Computed values

r2SCAN+rVV10 run on hydroxylated m-ZrO2(-111) slab with 4.5 bridge-bonded OH per nm² of surface, Si atom (bonded to O and 3 C) of intact adsorbed SiMe3(OMe), 0.75 nm⁻² coverage (remark: a bond of the surface opens) finished: r(Si-O) = 1.71 Å, length of the shortest silicon–carbon bond = 1.85 Å, length of the longest silicon–carbon bond = 1.87 Å, height along the surface normal, measured from the adsorbate-free slab's topmost heavy atom = 2.1 Å